At the HSE06 ΔSCF on r²SCAN+rVV10 geometries level, an S atom (bonded to H and C, and to Zn of the surface) of intact adsorbed EtSH on unfunctionalized (10-10) face of ZnO in the wurtzite structure (coverage 0.75 × 10¹⁴ cm⁻²) (remark: not checked against measurements; at best metastable, as a reacted form is lower) shows a S 2p3/2 core-electron binding energy shift (ΔCEBE) relative to S bonded to H and C in the free ethanethiol molecule of 0.45 eV.
According to PBEsol ΔSCF on r²SCAN+rVV10 geometries, an S atom (bonded to H and C, and to Al of the surface; donating an H bond to F) of intact adsorbed EtSH on AlN(0001), with three F for every four top Al atoms (coverage 1.00 per nm²) (remark: not checked against measurements; the slab has an unscreened polarization field; a bond of the surface opens) has a S 2p3/2 core-electron binding energy shift (ΔCEBE) relative to S bonded to H and C in the free ethanethiol molecule of 0.67 eV.